DFT results

Q: What does DFT (PBE) give for ordered Ga0.5Al0.5Sb0.5As0.5 (P3m1, trigonal) (remark: doubtful: it includes the strain energy of another functional's geometry)?
A: The ΔH_mix relative to GaAlSb2 (P3m1) and GaAlAs2 (P3m1) is 18.35 meV atom⁻¹.